{"formula": "hafnium oxide (HfO₂)", "sg": "Pca2₁", "case": "Al dopant on a Hf site paired with a Si dopant on a Hf site, charge 0, spin 1/2, about C1 symmetry, nucleus: Si with 4 O at 1.64 to 1.67 Å, part of the defect, 2.82 Å from the atom with the most spin", "xc": "PBEsol on HSE06 geometries", "remark": "a lower, rearranged state exists; the electron may be partly the host's own", "site spin magnetisation (Voronoi-cell integration) [electrons]": -0.002}
{"formula": "diamond cubic Si", "sg": "Fd-3m", "case": "interstitial Co, charge 0, spin 1/2, about D3d symmetry, nucleus: Si with 4 Si at 2.35 to 2.36 Å, 7.05 Å from the atom with the most spin, mean of 12 alike", "xc": "DD-PBE0 on HSE06 geometries", "remark": "not HSE06's ground state", "site spin magnetisation (Voronoi-cell integration) [electrons]": 0.001}
{"formula": "ordered Hf₀.₅Zr₀.₅O₂", "sg": "Pc", "case": "La dopant on a Zr site paired with a N dopant on an O site, polar orthorhombic phase, Hf and Zr in alternate (001) planes, charge +1, spin 1/2, on the O site with 2 Hf and 2 Zr at a mean 2.19 Å, about C1 symmetry, nucleus: Hf with 7 O at 1.99 to 2.45 Å and 1 N at 2.14 Å, 2.14 Å from the atom with the most spin", "xc": "HSE06", "site spin magnetisation (Voronoi-cell integration) [electrons]": -0.005, "N_d↑ − N_d↓ in the atom's PAW sphere [electrons]": -0.006}
{"formula": "hafnon (hafnium silicate)", "case": "P dopant on a Si site paired with a Ti dopant on a Hf site, charge -1, spin 1, about Cs symmetry, nucleus: Hf with 8 O at 2.12 to 2.31 Å, 3.6 Å from the atom with the most spin", "xc": "r²SCAN on HSE06 geometries", "site spin magnetisation (Voronoi-cell integration) [electrons]": 0.009}
{"formula": "4H-silicon carbide", "sg": "P6₃mc", "case": "B dopant on a Si site paired with a Sc dopant on a Si site, 4H polytype, charge -1, spin 1/2, on the hexagonal site of Si and the quasi-cubic site of Si, about Cs symmetry, nucleus: Sc with 5 C at 2.09 to 2.81 Å, part of the defect, 2.15 Å from the atom with the most spin", "xc": "PBEsol on HSE06 geometries", "site spin magnetisation (Voronoi-cell integration) [electrons]": 0.106}
{"formula": "Si2N2O", "sg": "Cmc21", "case": "Cr on Si's site, charge -2, spin 2, about C1 symmetry, nucleus: Cr with 1 O at 1.90 Å and 3 N at 1.97 to 2.10 Å, part of the defect and with the most spin", "xc": "PBEsol on HSE06 geometries", "site spin magnetisation (Voronoi-cell integration) [electrons]": 3.475}
{"formula": "aluminum nitride (AlN)", "case": "Zr dopant on an Al site paired with a Zr dopant on an Al site, charge -1, spin 1/2, about Cs symmetry, nucleus: Zr with 5 N at 2.10 to 2.79 Å, part of the defect, 2.79 Å from the atom with the most spin", "xc": "PBEsol on HSE06 geometries", "site spin magnetisation (Voronoi-cell integration) [electrons]": 0.192}
{"formula": "low quartz (silica)", "case": "Hf dopant on a Si site paired with a Hf dopant on a Si site, charge -1, spin 1/2, about C1 symmetry, nucleus: Hf with 4 O at 1.95 to 1.98 Å, part of the defect and with the most spin", "xc": "r²SCAN on HSE06 geometries", "site spin magnetisation (Voronoi-cell integration) [electrons]": 0.388}
{"formula": "alpha-alumina", "sg": "R3̄c", "case": "Ta in an interstitial position, charge +2, spin 1/2, about Ci symmetry, nucleus: Al with 6 O at 1.80 to 2.01 Å, 2.9 Å from the atom with the most spin, mean of 2 alike", "xc": "r²SCAN on HSE06 geometries", "remark": "this charge is never the stable one", "site spin magnetisation (Voronoi-cell integration) [electrons]": 0.005}
{"formula": "diamond (carbon)", "case": "substitutional Zn impurity, charge 0, spin 1, about C2v symmetry, nucleus: C with 3 C at 1.49 to 1.50 Å and 1 Zn at 1.84 Å, with the most spin, mean of 2 alike", "xc": "r²SCAN on HSE06 geometries", "site spin magnetisation (Voronoi-cell integration) [electrons]": 0.392}
{"formula": "indium phosphide (InP)", "case": "Pt dopant on an In site, charge +1, spin 1, about Cs symmetry, nucleus: In with 4 P at 2.55 to 2.60 Å, 4.13 Å from the atom with the most spin, mean of 2 alike", "xc": "PBEsol on HSE06 geometries", "remark": "the ground state is unsure", "site spin magnetisation (Voronoi-cell integration) [electrons]": 0.026}
{"formula": "monoclinic zirconia", "sg": "P2₁/c", "case": "Nb dopant on a Zr site paired with an O vacancy defect, charge -2, spin 1/2, on the O site with 4 Zr at a mean 2.21 Å, about C1 symmetry, nucleus: Zr with 6 O at 2.11 to 2.24 Å, 3.12 Å from the atom with the most spin", "xc": "DD-PBE0 on HSE06 geometries", "site spin magnetisation (Voronoi-cell integration) [electrons]": -0.009}